Calculated properties

| formula | case | method | remark | result |
|---|---|---|---|---|
| electron-attachment-induced CO loss from gas-phase Pd(CO)2 giving Pd(CO)⁻ | - | PBE0-D3(BJ)//ωB97X-D3(BJ) | not checked against measurements | thermochemical threshold at 0 K 0.97 eV |
| gas-phase protolysis SiH3N(CH3)2 + HCOOH → SiH2(N(CH3)2)(OCHO) + H2 | - | transition-state theory with Eckart tunneling on r2SCAN-D4//ωB97X-D3(BJ) | the same calculation in ωB97M-V missed its lab check on rates | log10(k_∞/cm³ molecule⁻¹ s⁻¹) at 100 °C -24.0; log10(k_∞/cm³ molecule⁻¹ s⁻¹) at 200 °C -22.1; log10(k_∞/cm³ molecule⁻¹ s⁻¹) at 300 °C -20.9; log10(k_∞/cm³ molecule⁻¹ s⁻¹) at 400 °C -20.0 |
| N_O in amorphous In-Zn oxide (In:Zn = 5:1) | at an O site originally bonded to Zn at 1.86 Å, Zn at 1.98 Å, In at 2.04 Å, Fermi level at the conduction band minimum, against ½N2 and ½O2 | HSE06 | a learned potential made the glass; not checked against measurements, and a related check on crystals missed; a single hole may be bound too weakly; one site in one model | defect formation energy, q = 0 4.37 eV |
| indium phosphide InP | Ge_{P} center, charge -1, no free-carrier scattering | HSE06 (partly with r2SCAN force constants) + T-matrix and Boltzmann transport | the same calculation in r2SCAN missed its lab check on dopants that give free carriers; the defect's scattering is probably a little low | lattice thermal conductivity κ_L (300 K, 1e17 defects/cm³) 71.6 W m⁻¹ K⁻¹; phononic thermal conductivity at 300 K with 1 × 10¹⁸ defects per cubic centimeter 70.7 W m⁻¹ K⁻¹; κ_L at 300 K with 1 × 10¹⁹ defects/cm³ 63.8 W m⁻¹ K⁻¹; κ_latt(300 K) at a defect concentration of 1×10²⁰ cm⁻³ 41.3 W m⁻¹ K⁻¹; κ_ph (T = 300 K, n_def = 1 × 10²¹ cm⁻³) 21.0 W m⁻¹ K⁻¹ |